Calculated properties

Nb7Au (space group P4/mmm, No. 123), at 16 GPa
functional: MACE-MPA-0 (machine-learned potential)
remark: without LO-TO splitting
highest zone-center phonon: 257 cm-1

CdZn2SeTe2 (space group P2, No. 3), +2.4% uniaxial strain along [010], other dimensions held
functional: Stillinger-Weber (force field)
remark: doubtful: it relaxed to a cell whose proportions differ from the given one's by over 8%; without LO-TO splitting
highest zone-center phonon: 262 cm-1

Cs2CaO2 (space group P-3m1, No. 164)
functional: GGA-PBEsol
elastic constant C13: 3.96 GPa
elastic constant C33: 16.65 GPa
elastic constant C44: 1.71 GPa
Poisson's ratio (Hill average): 0.299

PbGe2Te3 (space group Cm), -1% biaxial strain in the (001) plane
functional: GGA-PBEsol
energy relative to the unstrained cell: 0.913 meV/atom
mean in-plane stress, positive in tension: -0.403 GPa